DFT results

PBEsol gives GeTiO4 (Cmmm) (at the lattice parameters of GeSiO4) a conduction-band effective mass of 0.67 mₑ.